Calculated properties

Br2Cl2Ti [C2] by MACE-MPA-0 (machine-learned potential) (remark: doubtful: it includes the strain energy of another functional's geometry) → ΔH_mix relative to TiCl4 (C2/c) and TiBr4 (C2/c) -3.700 meV/atom